First-principles data

aminated monoclinic HfO2(001), with 3.8 bridging NH2 and 3.8 bridging OH per nm², etch step *Hf + *NH2 + HBr(g) → *Hf-Br + NH3(g) (HBr turning NH2 into NH3), 1.06 nm² cell by HSE06-D3(BJ)//r²SCAN+rVV10 (remark: not checked against measurements; a better way to the gas may need less; the surface is metastable, as it has a lower form) -> reaction energy of the product desorption step 1.18 eV
the reaction Ru(tmm)* → Ru(CH2C(CH)CH2)* + H* on Ru(10-15), tmm: trimethylenemethane by RPBE//rev-vdW-DF2 (remark: this method puts whole depositions too far uphill) -> reaction energy for separately adsorbed reactants and products 0.10 eV
interstitial H in amorphous InGaZnO4 of low density (4.75 g/cm³), 168-atom sample no. 7, Fermi level at the conduction band minimum, against ½H2 by DD-PBE0 (remark: a learned potential made the glass; not checked against measurements) -> formation energy at the most stable site in charge state +1 -0.45 eV, lowest formation energy over sites at charge -1, considering only hydride configurations at -1 -0.34 eV
dissociative ionization of gaseous InH by electron impact to give In + H⁺ + 2 e⁻ by PBE0-D3(BJ)//ωB97X-D3(BJ) (remark: not checked against measurements) -> 0 K thermochemical threshold energy 16.00 eV
amorphous oxide with a metal composition of In:Ga:Zn = 5:1:3, In atom (neighbours O at 2.15, 2.21, 2.22, 2.34 and 2.48 Å; H at 1.86 Å; nearest metal Zn at 3.12 Å; 1.86 Å from the defect) at an O vacancy holding one H (charge +1; as H on metal; the missing O was bonded to 3 In and 1 Zn; nearest metals In at 2.0 Å, In at 2.2 Å, Zn at 2.2 Å, In at 2.7 Å and In at 3.5 Å) by LAK ΔSCF on r²SCAN geometries (remark: not checked against measurements; a learned potential made the glass; without the cell's charged background, about 0.2 eV higher per unit of positive charge) -> In 3d core-level binding energy shift relative to the In average in the defect-free film 0.37 eV
hydroxylated α-Al2O3(0001), with 15.3 bridging OH per nm², band of the umbrella of CH3 bonded to N (2 modes per cell) at the reacting site after the step O-H* + SiMe2(NMe2)2 → O-SiMe2(NMe2)* + HNMe2, 1.4 nm² cell by rev-vdW-DF2 (remark: not checked against measurements; the product may have lower forms) -> per-cell infrared absorption intensity for light polarized normal to the surface 0.4 km/mol
5-layer stack of H-MoTe2 in AbA CaC AbA CaC AbA stacking, bottom-up stacking notation, uppercase anions by DFT (LDA) (remark: not checked against measurements) -> energy of the valence band top measured from the vacuum level above -5.034 eV, conduction band edge Ec relative to the vacuum level on the upper side -4.256 eV
B-O bond-breaking reaction in wet etching of borosilicate glass (modeled as a B(OH)2-OSi(OH)3 cluster) by aqueous HF, 3 extra explicit H2O, [etchant] = 1 M, associative pathway by r²SCAN-D4/SMD//B3LYP-D4 (remark: this method missed its lab check; the change with temperature is unreliable) -> log₁₀(k_TST/s⁻¹) per bond (80 °C, [etchant] = 1 M) 5.2
amorphous oxide with a metal composition of In:Ga:Zn = 2:1:1, Zn atom (bonded to 4 O; 3.92 Å from the defect) at interstitial H (charge -1; as a hydroxyl; nearest metals Ga at 2.3 Å, Zn at 2.5 Å, In at 2.7 Å, In at 2.8 Å and Zn at 2.8 Å) by DFT (r2SCAN) (remark: such values missed their lab check; a learned potential made the glass; it may ionize in a larger cell; metals trap two of the electrons, and in HSE06 such forms are almost never as stable as charge +1; includes a lasting rearrangement of the glass) -> nuclear quadrupole coupling constant C_Q of ⁶⁷Zn -12.3 MHz, quadrupolar asymmetry 0.88
gaseous Rh(EtCp)(CO), name: carbonyl(ethylcyclopentadienyl)rhodium by binary-encounter-Bethe (BEB) theory on Hartree-Fock orbitals with an ωB97M-V threshold (remark: not checked against measurements; Hartree-Fock's electronic state may differ from DFT's; a ground state's spin is unsure) -> peak total electron-impact ionisation cross-section 24.0 Å², peak position of the electron-impact ionization cross section 78 eV
the aqueous conversion of [B(C2H4NO2)(OH)2] (tetrahedral, singlet, ligand bound by 1 amine N and 1 carboxyl O) to [B(C2H5NO2)(OH)3] (tetrahedral, singlet, ligand bound by 1 carboxyl O, protonated at amine N), balanced by liquid water; ligand, in any protonation state: glycinate by ωB97M-V/SMD//B3LYP-D4 with no outer waters (remark: not checked against measurements) -> standard Gibbs energy difference (products − reactants) at 25 °C 24.0 kJ/mol
SiCl* ⟶ Cl* + Si* dissociation on the Si-terminated (111) facet of CoSi2 by harmonic transition-state theory on rev-vdW-DF2 (remark: this method missed its lab check on barriers) -> log10 k_fwd (s⁻¹) at 200 °C 6.3, log10 k_fwd (s⁻¹) at 300 °C 7.5, log10 k_fwd (s⁻¹) at 400 °C 8.3, log10(k_rev/s⁻¹) at 300 °C, per site at unit coverages 9.4
rhombohedral perovskite lanthanum aluminate, point defect V_O, energetically preferred configuration in each charge state by DD-r²SCAN (remark: not checked against measurements) -> (+/0) CTL above the VBM 4.48 eV
antiparallel bilayer of GaS on H-MoTe2 sliding from AbA BaaB to AbA CbbC stacking, site letters run upward, cations lowercase and anions uppercase, layers constrained to equal in-plane lattice constants by DFT (LDA) (remark: not checked against measurements) -> peak interlayer shear stress (out of AbA BaaB stacking) 509 MPa
deprotonation of [Mg(NH2OH)(H2O)5]²⁺ in water to give [Mg(NH2OH)(OH)(H2O)4]⁺ and H⁺, ligand, in any protonation state: hydroxylamine by ωB97M-V/SMD//B3LYP-D4 with 12 explicit outer waters (remark: this method missed its lab check; the method's mean absolute error on like measurements is 1.6 log units) -> negative base-10 logarithm of the acid dissociation constant at 25 °C 8.0, standard reaction Gibbs energy at 25 °C 45.4 kJ/mol
cubic diamond (carbon), point defect F_C, μ_tot(q = +2) = 1 μB, μ_tot(q = +1) = 0 μB by HISS (remark: may be a broken-symmetry spin state; this method missed its lab check) -> (2+/+) CTL above the VBM 0.27 eV, (2+/+) CTL below the CBM 5.75 eV
wurtzite aluminum nitride, point defect Li_Al, energetically preferred configuration in each charge state by DD-r²SCAN (remark: not checked against measurements) -> lowest principal value of the defect elastic dipole, q = -2, Fermi energy at the valence-band maximum (expansion positive) -8.2 eV, intermediate principal value of the force dipole tensor (elastic dipole, positive for dilation of the crystal) in the -2 charge state, EF at the valence band top 13.8 eV, most positive principal value of the elastic dipole tensor for charge state -2, Fermi level pinned at the VBM (positive for an expansive defect) 13.8 eV
gaseous SnMe2(iPr), name: isopropyldimethyltin by ωB97M-V//ωB97X-D3(BJ) -> contribution of tin 5p atomic orbitals to the molecular orbital that loses an electron on vertical ionization 61 %, contribution of carbon 2p atomic orbitals to the molecular orbital that loses an electron on vertical ionization 15 %, contribution of tin 5s atomic orbitals to the molecular orbital that loses an electron on vertical ionization 13 %, contribution of hydrogen 1s atomic orbitals to the molecular orbital that loses an electron on vertical ionization 6 %, rms radius of the hole orbital for vertical ionization 2.0 angstrom
WCl6 on an otherwise clean Ir(111) surface, molecular adsorption, coverage 0.98 nm⁻² by vdW-DF2 (remark: at best metastable, as a reacted form is lower in r2SCAN+rVV10) -> shortest interfacial W-Ir bond, adsorbate W to substrate Ir 2.39 angstrom
bare Cu2O(111), ligand transfer O* + SO2Cl2 → O-SO2Cl* + Cl*, which hands Cl to a top Cu atom (originally bonded to 1 O), 1.24 nm² cell by r²SCAN+rVV10 -> d(Cl–Cu) of the new bond in the product 2.10 angstrom, d(S–O) of the new bond in the product 1.45 angstrom
free-standing (110) slab of monoclinic (P21/c) ZrO2 with 8 cation layers, HCl uptake: 3 per 39 Å² per face by r²SCAN+rVV10 (remark: not checked against measurements) -> (d_1,2 − d_bulk)/d_bulk for cation planes numbered from the surface (mean over both sides of the slab) 6.9 %, (d_2,3 − d_bulk)/d_bulk for cation planes numbered from the surface (mean over both sides of the slab) -3.4 %, (d_3,4 − d_bulk)/d_bulk for cation planes numbered from the surface (mean over both sides of the slab) 3.5 %, (d_4,5 − d_bulk)/d_bulk for cation planes numbered from the surface (mean over both sides of the slab) -1.7 %
β-ZrF4(100), reaction Zr* + F* + HBr(g) → ZrBr* + HF(g) at a top Zr atom (originally bonded to 6 F), 1.54 nm² cell by ωB97M-V//r²SCAN+rVV10 (remark: not checked against measurements) -> reaction energy of the ligand uptake step 0.28 eV
hydroxylated rutile SnO2(110), with 4.7 terminal OH and 4.7 bridging OH per nm², after adsorbing 3.1 HF per nm², 1.29 nm² surface cell by HSE06//r²SCAN+rVV10 (remark: sensitive to the slab's thickness) -> HOMO level of the slab's upper half relative to vacuum -8.27 eV, local LUMO energy in the slab's upper half (vacuum level as zero) -4.93 eV
C2H3N3 binding to [Ni(C2H3N3)(H2O)5]²⁺ in water (giving [Ni(C2H3N3)2(H2O)4]²⁺ + H2O), ligand, in any protonation state: 1,2,4-triazole by PBE0-D3(BJ)/SMD//B3LYP-D4 with no outer waters (remark: the same calculation in ωB97M-V/SMD missed its lab check; the method's mean absolute error on like measurements is 8.8 log units) -> common logarithm of the equilibrium binding constant at 25 °C 2.2